Calculated properties

Formula	Symmetry	Case	Functional	Remark	Result
the gas-phase ion-pair formation e⁻ + HONO → NO⁺ + OH⁻ + e⁻	-	parent molecule: nitrous acid	B2GP-PLYP-D3(BJ)//ωB97X-D3(BJ)	not checked against measurements	thermodynamic energy threshold E_thr at 0 K 9.52 eV
reaction Al(C2H5)(acac)* → Al(acac)* + C2H5* on Al-terminated θ-CuAl2(001)	-	acac: acetylacetonate	r2SCAN+rVV10//rev-vdW-DF2	this method puts whole depositions too far uphill; the surface itself rearranges	ΔE_r (each adsorbed species calculated separately) 0.87 eV
polar orthorhombic HfO2 whose cation sites are 12.5% Al and 6.25% Ge, with 3.12% of the O sites vacant to compensate	-	stress-free, one Hf26Al4Ge2O62 SQS, monodomain, 1 = long axis, 3 = polarization direction with fluorite as the nonpolar reference	DFT-r2SCAN	not checked against measurements; the polar phase is strongly distorted	effective piezoelectric coefficient d33,f of a clamped film along c -2.93 pm/V
pair of neutral Tc and Hg atoms in vacuum	-	μ < 0 if Hg is δ−, lowest-energy electronic solution found	scalar-relativistic r2SCAN	-	dipole moment with the atoms 2.6 Å apart -0.17 D
the reaction AlHCl2* → AlCl2* + H* on Al/Sc-terminated Al3Sc(111)	-	-	harmonic transition-state theory on optB88-vdW//rev-vdW-DF2	the same calculation in rev-vdW-DF2 missed its lab check on barriers	log10(k_f/s⁻¹) at 200 °C 12.3; log10(k_f/s⁻¹) at 300 °C 12.4; log10(k_f/s⁻¹) at 400 °C 12.4; lg(k_rev/s⁻¹) at 300 °C, site-normalised, unit coverages 9.3; log10 of the reactive sticking coefficient at 300 °C 0.0
gas-phase ion-pair formation e⁻ + BF3(py) → BF3⁻ + pyridine⁺ + e⁻	-	py: pyridine	PBE0-D3(BJ)//ωB97X-D3(BJ)	not checked against measurements	thermodynamic energy threshold E_thr at 0 K 10.40 eV
Nb at the (10-12)[1-210] symmetric tilt grain boundary in hcp Ru	-	one solute atom per 0.69 nm²	DFT-r2SCAN	not checked against measurements	energy change on moving the solute from a substitutional site in bulk Ru to its most stable site on either fracture surface -0.53 eV
calcium-doped Hf0.5Zr0.5O2 in the polar Pca2_1 phase, Ca on 3.12% of cation sites with compensating V_O on 1.56% of O sites	-	(111) film, -3% biaxial strain, one Zr16Hf15CaO63 SQS	DFT-PBEsol	not checked against measurements	a 5.176 Å; cell length b 4.996 Å; unit-cell edge c 5.036 Å
Si0.5Ge0.5(100) (2×1) reconstruction with one Cl on each atom of the dimers	-	etch step (*Si)GeCl3 + HCl(g) → *SiH + GeCl4(g) (HCl breaking the last Ge-Si back bond; once the site has reacted with 2 Cl2), Ge site with initial d(Ge–Cl) = 2.17, 2.17, 2.17 Å and d(Ge–Si) = 2.52 Å, 1.22 nm² supercell	HSE06-D3(BJ)//r2SCAN+rVV10	r2SCAN+rVV10 missed its lab check on barriers; a barrierless path may exist; a higher saddle may lie on the way; includes the strain of a crowded layer; one random arrangement of the alloy; the saddle covers only a later part of the step; the saddle covers only part of the step	reverse activation barrier relative to the adsorbed products 2.61 eV
amorphous HfO2 with 6.7×10¹⁴ OH/cm²	-	reaction [C4H10O3P]H* + Hf(MeCp)2Me(OMe) → [C4H10O3P]Hf(MeCp)2(OMe)* + CH4 (Hf(MeCp)2Me(OMe) = methoxo(methyl)bis(methylcyclopentadienyl)hafnium) at a full inhibitor layer of butylphosphonic acid (bound by BuPO3H2 + OH* → PC4H10O3* + H2O; 3.3 per nm²), 1.19 nm² of surface per supercell	r2SCAN+rVV10	one patch of a glass that a learned potential made	TS bond length of the reacting H–C pair 1.42 Å; TS bond length of the reacting Hf–O pair 3.39 Å; TS bond length of the reacting O–H pair 1.18 Å; TS bond length of the reacting Hf–C pair 2.38 Å
gas-phase dissociation InCl3(OMe2)⁺ → InCl2(OMe2) + Cl⁺	-	-	ωB97M-V//ωB97X-D3(BJ)	not checked against measurements	0 K dissociation energy 6.86 eV
tetragonal HgCd2	I4/mmm, #139	r2SCAN-relaxed structure	HSE06 + Boltzmann transport with a constant mean free path	not checked against measurements	orbital magnetoresistance with the field perpendicular to the current (three-axis average, field × mean free path = 100 T nm) 2.3 %; orbital magnetoresistance with the field perpendicular to the current (three-axis average, field × mean free path = 1000 T nm) 46 %; relative resistivity change from orbital motion in a longitudinal magnetic field, averaged over three axes at Bℓ = 100 T nm 1.7 %; relative resistivity change from orbital motion in a longitudinal magnetic field, averaged over three axes at Bℓ = 1000 T nm 24 %
3C-silicon carbide	-	vacancy-H pair (V_C–H_i), 3C polytype, charge 0, spin 1/2, about C2v symmetry, nucleus: Si with 4 C at 1.87 to 1.89 Å, 3.0 Å from the atom with the most spin, mean of 4 alike	DD-PBE0 on HSE06 geometries	the isotropic part lacks core polarization	A_iso(²⁹Si) -14.8 MHz; anisotropic ²⁹Si hyperfine constant b (A∥ = a + 2b) -1.23 MHz
amorphous InGaZnO_x (In/Ga/Zn molar ratio 2/1/2)	-	O atom (bonded to 1 In, 1 Ga and 1 Zn; 3.26 Å from the defect) at interstitial H (charge -1; as a hydroxyl; nearest metals In at 2.6 Å, Zn at 2.7 Å, In at 2.7 Å, In at 2.7 Å and In at 2.8 Å)	LAK on r2SCAN geometries	such values missed their lab check; a learned potential made the glass; it may ionize in a larger cell; metals trap two of the electrons, and in HSE06 such forms are almost never as stable as charge +1; includes a lasting rearrangement of the glass	¹⁷O quadrupole coupling constant (C_Q) -3.10 MHz
dried amorphous SiO2, with strained, exposed Si and 1.4 free OH per nm²	-	full inhibitor layer of aniline (bound by aniline → C6H6N* + H*, opening a bond of the surface), 1.45 nm² cell, 1.4 molecules per nm²	ωB97M-V//r2SCAN+rVV10	r2SCAN+rVV10 missed its lab check on layers' densities and losses; one more molecule would fit; one patch of a glass that a learned potential made; sensitive to the site; the layer with a gap isn't in its best packing; the slab has a lower form	adsorption reaction energy of the weakest-bound molecule in the layer (negative = exothermic) -3.00 eV
amorphous In-Ga oxide (In:Ga = 3:1)	-	O atom (bonded to 4 In at 2.08 to 2.28 Å), defect-free, quenched sample 1	DFT-r2SCAN	such values missed their lab check; a learned potential made the glass	¹⁷O quadrupole coupling constant (C_Q) 1.62 MHz; asymmetry η_Q of the quadrupole coupling tensor 0.63
GeSi3	P-4m2	Cu on Si's site, an ordered alloy, on the 2g site with 2 Si + 2 Ge neighbours at a mean 2.38 Å	DFT-HSE06	-	nearest-neighbour Cu–Si distance, charge state 0 2.27 Å; magnitude of the Cu displacement from its lattice site for defect charge 0 0.17 Å; nearest-neighbour Cu–Si distance, charge state -1 2.27 Å; magnitude of the Cu displacement from its lattice site for defect charge -1 0.13 Å; nearest-neighbour Cu–Si distance, charge state -2 2.26 Å; magnitude of the Cu displacement from its lattice site for defect charge -2 0.10 Å
InGaZnO4 with an amorphous structure	-	Ga atom (bonded to 4 O; 3.41 Å from the defect) at an O vacancy holding two H (charge 0; as two H on metals; the missing O was bonded to 2 Ga and 1 Zn; nearest metals Ga at 1.7 Å, Ga at 1.9 Å, Zn at 2.0 Å, Zn at 3.8 Å and In at 3.9 Å)	LAK on r2SCAN geometries	such values missed their lab check; a learned potential made the glass	C_Q(⁷¹Ga) 12.3 MHz
one zinc atom on an unsupported 1T-phase SnS2 monolayer with one sulfur vacancy on the upper side	-	adsorption from the upper side, 47 sheet atoms per supercell	HSE06+rVV10 on r2SCAN+rVV10 geometries	-	highest occupied level relative to vacuum on the atom side -5.92 eV; lowest unoccupied level relative to vacuum on the atom side -4.78 eV
SiH2I(a) → SiH2(a) + I(a) on the Mo(110) facet	-	-	rev-vdW-DF2	not checked against measurements	ΔE_r (each adsorbed species calculated separately) -1.48 eV
a-GaZnO (Ga:Zn = 5:1)	-	Ga atom (bonded to 5 O at 1.84 to 2.02 Å), quenched sample no. 1, free of defects	LAK on r2SCAN geometries	such values missed their lab check; a learned potential made the glass	C_Q(⁷¹Ga) -12.0 MHz
gas-phase ion-pair formation e⁻ + ZrCp(NH2) → Zr(NH2)⁺ + Cp⁻ + e⁻	-	-	B2GP-PLYP-D3(BJ)//ωB97X-D3(BJ)	not checked against measurements	thermodynamic energy threshold E_thr at 0 K 8.86 eV
4-layer stack of BN in Ab Ca Ab Bc stacking	-	stacking order: bottom → top, anions: uppercase	optB86b-vdW	not checked against measurements	average electrostatic potential at the atoms of layer 2 relative to those of layer 1 (layers numbered from the bottom) -112.5 mV; average electrostatic potential at the atoms of layer 3 relative to those of layer 2 (layers numbered from the bottom) 140.5 mV; average electrostatic potential at the atoms of layer 4 relative to those of layer 3 (layers numbered from the bottom) 117.9 mV
reaction RhCp(CO)2* → Rh(cyclo[CCHCHCHCH])(CO)2* + H* on Rh(111) precovered with 10.2 O per nm²	-	slab area 1.57 × 10⁻¹⁴ cm² per cell	harmonic transition-state theory on optB88-vdW//rev-vdW-DF2	the same calculation in rev-vdW-DF2 missed its lab check on clean surfaces' barriers; may be too fast, as any rise to the separated fragments isn't counted	log10(k_f/s⁻¹) at 200 °C -4.8; log10(k_f/s⁻¹) at 300 °C -1.7; log10(k_f/s⁻¹) at 400 °C 0.5; log10 of the probability of reaction per impinging gas molecule at 300 °C, provided the layer does not block it -1.0